First-principles data

Crystal, Symmetry, Method, Result
Sc2C, P-3m1, PBEsol, crystallographic density Dx 3.21 g/cm^3; ΔE vs. competing phases 35 meV atom⁻¹; total DOS at the Fermi energy 0.98 per eV per atom
YRh3As2, #12, r2SCAN, crystallographic density Dx 9.08 g/cm^3; ΔE vs. competing phases 2 meV atom⁻¹; cohesive energy 5.29 eV atom⁻¹; total DOS at the Fermi energy 0.28 per eV per atom